HISS gives Mg4Pt2PdCu [No. 166] a computed band gap of 0.00 eV. MS2 gives Zr7Te [No. 225] a computed band gap of 0.00 eV. HSE12 gives FeNi4 [I4/m] a computed band gap of 0.00 eV. DFT-PBEsol predicts that CaZn2Ga [No. 166] (fixed CaCu2Ga cell) has a computed band gap of 0.00 eV.